Computed values

* VNi8As2 in Immm, double counting: fixed, bands: pbesol, kelvin: 600: PBEsol+DMFT at 600 K with a fixed double counting magnetic-ion character at the poorer band edge in DMFT, set to 0 if gapless or if a wide band determines the gap 0.00 %
* TcOs2Sb6 in Pnnm: DFT (r2SCAN) theoretical density 10.18 g/cm3, cohesive energy 4.25 eV atom⁻¹, Fermi-level density of states 0.07 per eV per atom
* PtBe2B2 in Aea2, (100) surface: DFT (r2SCAN) surface energy per unit area 1.9 J/m2
* GeMgN₅Sc₃ in #6: DFT (r2SCAN) magnetic moment 0.0 Bohr magnetons per atom
* Mo₅N₃VZr₂ in #123: DFT (r2SCAN) shear modulus of elasticity 139 GPa, Young modulus 354 GPa
* MgNi₅Sc in #160: DFT (r2SCAN) (remark: the magnetic order is undecided) maximum on-site magnetic moment 0.45 μB, net magnetization 0.15 T, magnitude of the spin polarisation P at the Fermi energy 36 %
* N₃NiTi₂V₂ in #63: DFT (r2SCAN) enthalpy of formation -1.3 eV atom⁻¹
* Hf₆Sb₂W in #189: DFT (r2SCAN) volume per atom 21 A^3/atom
* GaMn₄ in #166: DFT (r2SCAN) enthalpy of formation -0.1 eV atom⁻¹
* AlFe₃O₆ in #146: hybrid DFT (HSE06) computed energy band gap 3.4 eV
* LaCo9Si4 in I4/mcm: DFT-PBEsol volume per atom 12 A^3/atom
* Hg₂Li₄O₃ (111̄) in #12: DFT (r2SCAN) surface energy per unit area 0.4 J/m2
* alpha-INZr in #59: diffusion Monte Carlo on cohesion (with LDA's fixed nodes, against r2SCAN+rVV10) diffusion Monte Carlo correction to the cohesive energy 0.02 eV atom⁻¹
* rhombohedral perovskite Br₃CsGe: G₀W₀@r2SCAN computed direct–fundamental quasiparticle gap difference (G₀W₀, electron–hole interaction neglected) 0.00 eV
* BeH₇KOs in #91: DFT (r2SCAN) volume per atom 11 A^3/atom
* FeO₄Zr in #123: r2SCAN+U enthalpy of formation -2.3 eV atom⁻¹